NbO4W (space group P-6m2, No. 187), biaxial ε_∥ = +1%, (0001) plane by r2SCAN+D3(BJ) => density of states within about 0.2 eV of the Fermi level 0.416 states/eV per atom
CdIn8Ni (space group C222, No. 21) by LDA => density of states within about 0.2 eV of the Fermi level 0.433 states/eV per atom
AgAlPtRu2 (space group I4mm, No. 107), +3% uniaxial deformation along [110] by WC => density of states within about 0.2 eV of the Fermi level 1.130 states/eV per atom, uniaxial stress, positive in tension 4.869 GPa
CaPb3 (space group Pm-3m, No. 221) by SCAN (remark: doubtful) => density of states within about 0.2 eV of the Fermi level 0.352 states/eV per atom, mean Fermi velocity 5.563 10⁵ m/s
F2Na5Sb (space group P4/mmm, No. 123), 12 GPa by r2SCAN+D3(BJ) => density of states within about 0.2 eV of the Fermi level 0.246 states/eV per atom
indium metal (space group I-43d, No. 220), biaxial ε_∥ = -3%, (001) plane by WC => density of states within about 0.2 eV of the Fermi level 0.506 states/eV per atom
RuCo (space group P3m1), +1.6% uniaxial strain along [0001] by WC => density of states within about 0.2 eV of the Fermi level 1.035 states/eV per atom, spin polarisation near the Fermi level -10.73 %, largest spin moment on one atom 1.439 μB
GeMoSi5W2 (space group Cm, No. 8), biaxial ε_∥ = +1%, (100) plane by r2SCAN+rVV10 => density of states within about 0.2 eV of the Fermi level 0.078 states/eV per atom